Calculated properties

AlIn₄P₂Sb₃ (space group P1), neutral H interstitial (Hᵢ), 30-atom cell, from the pure elements
functional: DFT (r2SCAN)
E_form: 1.1 eV

InTiZr₂ (space group P4/mmm), Nb dopant on a Zr site (Nb_Zr), 1 in 16
functional: DFT (PBEsol)
density of states within about 0.4 eV of the Fermi energy: 1.100 states/eV per atom

CaSe₄Y₂(110) slab (space group Imma), 11.6 Å film
functional: DFT (PBEsol)
computed minimum direct energy gap: 1.464 eV

Ag₄Al₃Ca₂Mg (space group P4̄m2)
functional: DFT (PBEsol)
enthalpy of formation: -0.3 eV/atom